Computed values

Ga7Ge2 (Pmna) / DFT-r2SCAN / volume per atom: 20 Å³/atom
Ni2TeS (C2/m) / r²SCAN+rVV10 / ΔHf: -0.4 eV/atom
MnNb2N3 (Cmcm) / DFT-r2SCAN / mass density: 7.41 g/cm³ / signed distance to the hull of all other phases (positive above): 30 meV/atom / atomization energy per atom: 6.14 eV/atom / electronic density of states at the Fermi level N(EF): 0.05 per eV per atom
SrNb2O5 (P4/mmm) / DFT-r2SCAN / calculated band gap Eg: 0.0 eV
LiMgH3 (R3c) / the RPA on a reaction (on r²SCAN's orbitals) / energy required to liberate one H2 molecule at the RPA level: 0.81 eV per molecule
MgPo (P63mc) / DFT-r2SCAN / volume per atom: 37 Å³/atom
LiCuMnSe2 (P3m1) / DFT-r2SCAN / mass density: 4.96 g/cm³ / signed distance to the hull of all other phases (positive above): 20 meV/atom / atomization energy per atom: 3.58 eV/atom
Li3Mn8Al5 (Pm-3m) / DFT-r2SCAN / ΔHf: -0.1 eV/atom